* MoRu2Al(110) (Fm-3m), 4.3 Å film: DFT (PBEsol) workfunction 4.77 eV
* CsCNO(100) (Pnma), 11.7 Å film: HSE06@PBE ionization potential (IP) 6.79 eV